r²SCAN run on zircon-type calcium chromate(VI), (110)-oriented surface, 2 O termination above CaCr, from the bulk band edges finished: VBM depth below vacuum = 7.97 eV
r²SCAN+rVV10 run on CaLa2Se4 [#122], (100)-oriented surface, half a plane of Ca termination above 2 Se, from the bulk band edges finished: VBM depth below vacuum = 4.72 eV
HSE run on AuP10 [#2], (100)-oriented surface, 2 P termination above 2 P and AuP, from the bulk band edges finished: VBM depth below vacuum = 5.18 eV
HSE run on C6H16Ag2Cl4N2 [#14], (100)-oriented surface, Ag termination above Cl, from the bulk band edges finished: VBM depth below vacuum = 7.38 eV